Simulation summary

Q: What does SevenNet-l3i5 (machine-learned potential) give for Na at the Y position in M'-type YTaO4 (1 in every 4 substituted)?
A: The substitution energy is 9.0 eV.

Task: estimate the BLYP result for Al2 Se3 (110) (#44) (14.5 Å thick).
Answer: E_vac − E_CBM 3.5 eV